Computed values

Q: What does MACE-MPA-0 (machine-learned potential) give for the orthorhombic Ti2Pd3(001) surface (Cmcm) (thickness t = 4.6 Å)?
A: The surface energy γ is 1.42 J/m2.